When MgCrP (space group R-3m) is calculated with r2SCAN, the magnetic moment per atom is 0.00 Bohr magnetons per atom. When ThOsTa2O3 (space group Cmme, #67) is calculated with r2SCAN, the enthalpy of formation is -2.40 eV per atom. We ran r2SCAN+rVV10 on SnTeO4 (space group P21, #4) and found that its magnetic moment per atom is 0.00 Bohr magnetons per atom. We ran PBEsol on the Na2In3Bi3(01-12) surface (space group P3m1, #156) and found that its surface energy is 0.31 J/m2.